DFT results

When a single gas-phase pair of neutral Ca and Ta atoms (lowest electronic state found, unrestricted calculation) is calculated with scalar-relativistic r²SCAN, the number of unpaired electrons (nα − nβ) at r = 0.3 Å is 1, the number of unpaired electrons (nα − nβ) at r = 0.35 Å is 1, the number of unpaired electrons (nα − nβ) at r = 0.4 Å is 1, the number of unpaired electrons (nα − nβ) at r = 0.45 Å is 1, the number of unpaired electrons (nα − nβ) at r = 0.5 Å is 1 and the number of unpaired electrons (nα − nβ) at r = 0.6 Å is 1.

When a single gas-phase pair of neutral Cr and As atoms (lowest electronic state found, unrestricted calculation) is calculated with scalar-relativistic MP2 (remark: unlike r2SCAN's), the number of unpaired electrons (nα − nβ) at r = 1.2 Å is 3 and the number of unpaired electrons (nα − nβ) at r = 1.3 Å is 3.

We ran scalar-relativistic Hartree-Fock on a single gas-phase pair of neutral F and Ta atoms (lowest electronic state found, unrestricted calculation) (remark: unlike r2SCAN's) and found that its number of unpaired electrons (nα − nβ) at r = 0.7 Å is 2, its number of unpaired electrons (nα − nβ) at r = 0.9 Å is 4, its number of unpaired electrons (nα − nβ) at r = 1 Å is 2, its number of unpaired electrons (nα − nβ) at r = 1.1 Å is 2, its number of unpaired electrons (nα − nβ) at r = 1.2 Å is 2 and its number of unpaired electrons (nα − nβ) at r = 1.3 Å is 2.

When a single gas-phase pair of neutral F and Ar atoms (lowest electronic state found, unrestricted calculation) is calculated with scalar-relativistic ωB97M-V (remark: unlike r2SCAN's), the number of unpaired electrons (nα − nβ) at r = 0.1 Å is 3 and the number of unpaired electrons (nα − nβ) at r = 0.2 Å is 1.

We ran scalar-relativistic PBE0 on a single gas-phase pair of neutral Se and Cd atoms (lowest electronic state found, unrestricted calculation) (remark: unlike r2SCAN's) and found that its number of unpaired electrons (nα − nβ) at r = 0.4 Å is 2.

When an isolated pair of neutral Ca and Re atoms (lowest electronic state found, spin-unrestricted) is calculated with scalar-relativistic Hartree-Fock (remark: unlike r2SCAN's), the number of unpaired electrons (nα − nβ) at r = 1.5 Å is 3, the number of unpaired electrons (nα − nβ) at r = 1.6 Å is 3, the number of unpaired electrons (nα − nβ) at r = 2.2 Å is 5 and the number of unpaired electrons (nα − nβ) at r = 2.4 Å is 5.

We ran scalar-relativistic r²SCAN on a single gas-phase pair of neutral Y and Cs atoms (lowest electronic state found, unrestricted calculation) and found that its number of unpaired electrons (nα − nβ) at r = 1.8 Å is 2, its number of unpaired electrons (nα − nβ) at r = 2 Å is 2, its number of unpaired electrons (nα − nβ) at r = 2.2 Å is 2, its number of unpaired electrons (nα − nβ) at r = 2.4 Å is 2, its number of unpaired electrons (nα − nβ) at r = 2.6 Å is 2 and its number of unpaired electrons (nα − nβ) at r = 2.8 Å is 2.

We ran scalar-relativistic r²SCAN on a single gas-phase pair of neutral Cr and Tc atoms (lowest electronic state found, unrestricted calculation) (remark: spin-contaminated, so the true ground state's may differ) and found that its number of unpaired electrons (nα − nβ) at r = 1.6 Å is 1 and its number of unpaired electrons (nα − nβ) at r = 1.8 Å is 1.

When a single gas-phase pair of neutral C and Sc atoms (lowest electronic state found, unrestricted calculation) is calculated with scalar-relativistic r²SCAN (remark: spin-contaminated, so the true ground state's may differ), the number of unpaired electrons (nα − nβ) at r = 0.15 Å is 1.

When a single gas-phase pair of neutral Ne and Ba atoms (lowest electronic state found, unrestricted calculation) is calculated with scalar-relativistic r²SCAN, the number of unpaired electrons (nα − nβ) at r = 0.6 Å is 2, the number of unpaired electrons (nα − nβ) at r = 0.7 Å is 0.00, the number of unpaired electrons (nα − nβ) at r = 0.8 Å is 0.00, the number of unpaired electrons (nα − nβ) at r = 0.9 Å is 0.00, the number of unpaired electrons (nα − nβ) at r = 1 Å is 0.00 and the number of unpaired electrons (nα − nβ) at r = 1.1 Å is 0.00.

When a single gas-phase pair of neutral Zr and Ta atoms (lowest electronic state found, unrestricted calculation) is calculated with scalar-relativistic r²SCAN, the number of unpaired electrons (nα − nβ) at r = 1.4 Å is 1, the number of unpaired electrons (nα − nβ) at r = 1.5 Å is 1 and the number of unpaired electrons (nα − nβ) at r = 1.6 Å is 1.

When an isolated pair of neutral P and I atoms (lowest electronic state found, spin-unrestricted) is calculated with scalar-relativistic Hartree-Fock (remark: unlike r2SCAN's), the number of unpaired electrons (nα − nβ) at r = 0.4 Å is 2 and the number of unpaired electrons (nα − nβ) at r = 0.45 Å is 4.

When a single gas-phase pair of neutral Cu and Tc atoms (lowest electronic state found, unrestricted calculation) is calculated with scalar-relativistic PBE0 (remark: unlike r2SCAN's), the number of unpaired electrons (nα − nβ) at r = 2.2 Å is 4.

We ran scalar-relativistic PBE0 on an isolated pair of neutral Mo and Xe atoms (lowest electronic state found, spin-unrestricted) (remark: unlike r2SCAN's) and found that its number of unpaired electrons (nα − nβ) at r = 1.4 Å is 4 and its number of unpaired electrons (nα − nβ) at r = 2.2 Å is 4.

When an isolated pair of neutral Rb and Pd atoms (lowest electronic state found, spin-unrestricted) is calculated with scalar-relativistic r²SCAN, the number of unpaired electrons (nα − nβ) at r = 2.4 Å is 1.

We ran scalar-relativistic LDA on an isolated pair of neutral K and W atoms (lowest electronic state found, spin-unrestricted) (remark: unlike r2SCAN's) and found that its number of unpaired electrons (nα − nβ) at r = 1.8 Å is 3.

When a single gas-phase pair of neutral Mn and Sb atoms (lowest electronic state found, unrestricted calculation) is calculated with scalar-relativistic MP2 (remark: unlike r2SCAN's), the number of unpaired electrons (nα − nβ) at r = 1.1 Å is 0.00, the number of unpaired electrons (nα − nβ) at r = 1.2 Å is 0.00, the number of unpaired electrons (nα − nβ) at r = 1.3 Å is 0.00 and the number of unpaired electrons (nα − nβ) at r = 1.8 Å is 2.

We ran scalar-relativistic MP2 on a single gas-phase pair of neutral N and Rh atoms (lowest electronic state found, unrestricted calculation) (remark: unlike r2SCAN's) and found that its number of unpaired electrons (nα − nβ) at r = 0.6 Å is 0.00, its number of unpaired electrons (nα − nβ) at r = 1.4 Å is 0.00 and its number of unpaired electrons (nα − nβ) at r = 1.5 Å is 0.00.

We ran scalar-relativistic CCSD(T) on an isolated pair of neutral Sc and Lu atoms (lowest electronic state found, spin-unrestricted) (remark: unlike r2SCAN's) and found that its number of unpaired electrons (nα − nβ) at r = 1.6 Å is 0.00, its number of unpaired electrons (nα − nβ) at r = 1.8 Å is 0.00 and its number of unpaired electrons (nα − nβ) at r = 2 Å is 0.00.

When a single gas-phase pair of neutral Ar and Cs atoms (lowest electronic state found, unrestricted calculation) is calculated with scalar-relativistic r²SCAN, the number of unpaired electrons (nα − nβ) at r = 2.2 Å is 1, the number of unpaired electrons (nα − nβ) at r = 2.4 Å is 1, the number of unpaired electrons (nα − nβ) at r = 2.6 Å is 1, the number of unpaired electrons (nα − nβ) at r = 2.8 Å is 1, the number of unpaired electrons (nα − nβ) at r = 3 Å is 1 and the number of unpaired electrons (nα − nβ) at r = 3.25 Å is 1.

When a single gas-phase pair of neutral Rh and Lu atoms (lowest electronic state found, unrestricted calculation) is calculated with scalar-relativistic r²SCAN (remark: spin-contaminated, so the true ground state's may differ), the number of unpaired electrons (nα − nβ) at r = 0.9 Å is 0.00, the number of unpaired electrons (nα − nβ) at r = 1.1 Å is 0.00, the number of unpaired electrons (nα − nβ) at r = 1.2 Å is 0.00, the number of unpaired electrons (nα − nβ) at r = 1.3 Å is 0.00, the number of unpaired electrons (nα − nβ) at r = 1.4 Å is 0.00 and the number of unpaired electrons (nα − nβ) at r = 1.5 Å is 0.00.

We ran scalar-relativistic r²SCAN on a single gas-phase pair of neutral Si and Br atoms (lowest electronic state found, unrestricted calculation) and found that its number of unpaired electrons (nα − nβ) at r = 0.2 Å is 1, its number of unpaired electrons (nα − nβ) at r = 0.25 Å is 5, its number of unpaired electrons (nα − nβ) at r = 0.3 Å is 5, its number of unpaired electrons (nα − nβ) at r = 0.35 Å is 3, its number of unpaired electrons (nα − nβ) at r = 0.4 Å is 3 and its number of unpaired electrons (nα − nβ) at r = 0.45 Å is 3.

We ran scalar-relativistic r²SCAN on an isolated pair of neutral O and Cr atoms (lowest electronic state found, spin-unrestricted) and found that its number of unpaired electrons (nα − nβ) at r = 0.125 Å is 2, its number of unpaired electrons (nα − nβ) at r = 0.15 Å is 2, its number of unpaired electrons (nα − nβ) at r = 0.2 Å is 0.00, its number of unpaired electrons (nα − nβ) at r = 0.25 Å is 0.00, its number of unpaired electrons (nα − nβ) at r = 0.3 Å is 0.00 and its number of unpaired electrons (nα − nβ) at r = 0.35 Å is 0.00.

We ran scalar-relativistic r²SCAN on a single gas-phase pair of neutral Sc and Fe atoms (lowest electronic state found, unrestricted calculation) (remark: spin-contaminated, so the true ground state's may differ) and found that its number of unpaired electrons (nα − nβ) at r = 0.5 Å is 1, its number of unpaired electrons (nα − nβ) at r = 1.6 Å is 1 and its number of unpaired electrons (nα − nβ) at r = 1.8 Å is 1.

We ran scalar-relativistic ωB97M-V on a single gas-phase pair of neutral Sb and Tl atoms (lowest electronic state found, unrestricted calculation) (remark: unlike r2SCAN's) and found that its number of unpaired electrons (nα − nβ) at r = 0.5 Å is 2.

When an isolated pair of neutral P and Pt atoms (lowest electronic state found, spin-unrestricted) is calculated with scalar-relativistic Hartree-Fock (remark: unlike r2SCAN's), the number of unpaired electrons (nα − nβ) at r = 1.2 Å is 3, the number of unpaired electrons (nα − nβ) at r = 1.3 Å is 3 and the number of unpaired electrons (nα − nβ) at r = 2 Å is 3.

We ran scalar-relativistic r²SCAN on an isolated pair of neutral Sc and Ta atoms (lowest electronic state found, spin-unrestricted) and found that its number of unpaired electrons (nα − nβ) at r = 0.3 Å is 0.00, its number of unpaired electrons (nα − nβ) at r = 0.35 Å is 0.00, its number of unpaired electrons (nα − nβ) at r = 0.4 Å is 0.00, its number of unpaired electrons (nα − nβ) at r = 0.45 Å is 0.00, its number of unpaired electrons (nα − nβ) at r = 0.5 Å is 0.00 and its number of unpaired electrons (nα − nβ) at r = 0.6 Å is 0.00.

We ran scalar-relativistic Hartree-Fock on a single gas-phase pair of neutral Ar and Sc atoms (lowest electronic state found, unrestricted calculation) (remark: unlike r2SCAN's) and found that its number of unpaired electrons (nα − nβ) at r = 0.25 Å is 3, its number of unpaired electrons (nα − nβ) at r = 0.45 Å is 3 and its number of unpaired electrons (nα − nβ) at r = 1.1 Å is 5.

When a single gas-phase pair of neutral Na and Te atoms (lowest electronic state found, unrestricted calculation) is calculated with scalar-relativistic Hartree-Fock (remark: the basis may hold a barely bound electron too tightly; unlike r2SCAN's), the number of unpaired electrons (nα − nβ) at r = 0.2 Å is 3.

We ran scalar-relativistic r²SCAN on a single gas-phase pair of neutral Ar and La atoms (lowest electronic state found, unrestricted calculation) and found that its number of unpaired electrons (nα − nβ) at r = 0.25 Å is 1, its number of unpaired electrons (nα − nβ) at r = 0.4 Å is 1, its number of unpaired electrons (nα − nβ) at r = 0.45 Å is 1, its number of unpaired electrons (nα − nβ) at r = 0.5 Å is 1, its number of unpaired electrons (nα − nβ) at r = 0.6 Å is 1 and its number of unpaired electrons (nα − nβ) at r = 0.7 Å is 1.

When a single gas-phase pair of neutral Zn and Te atoms (lowest electronic state found, unrestricted calculation) is calculated with scalar-relativistic r²SCAN, the number of unpaired electrons (nα − nβ) at r = 0.9 Å is 0.00, the number of unpaired electrons (nα − nβ) at r = 1 Å is 0.00, the number of unpaired electrons (nα − nβ) at r = 1.1 Å is 0.00, the number of unpaired electrons (nα − nβ) at r = 1.2 Å is 0.00, the number of unpaired electrons (nα − nβ) at r = 1.3 Å is 0.00 and the number of unpaired electrons (nα − nβ) at r = 1.4 Å is 0.00.

When an isolated pair of neutral Li and Ba atoms (lowest electronic state found, spin-unrestricted) is calculated with scalar-relativistic CCSD(T) (remark: less sure, as one determinant describes the pair poorly; unlike r2SCAN's), the number of unpaired electrons (nα − nβ) at r = 0.5 Å is 1.